First-principles data

crystal	symmetry	functional	shear modulus [GPa]	elastic modulus (E) [GPa]
Cs2Tl2PdSn2Te9	No. 132	r2SCAN+rVV10	14	34
Sn4Se3S	R-3m	r2SCAN+rVV10	17	43
PbSn2GeTe4	No. 8	r2SCAN+rVV10	22	55
mercury cadmium zinc sulfide (HgCdZn2S4)	No. 121	r2SCAN+rVV10	22	61
sodium platinum aluminum oxide (Na2PtAl3O6)	No. 166	r²SCAN	109	271
RbCa2Y3In2Te8	No. 12	r²SCAN	21	52
LiNi2P2	I4/mmm	PBEsol	47	125
iron aluminum germanide (Fe4AlGe)	No. 12	r²SCAN	71	184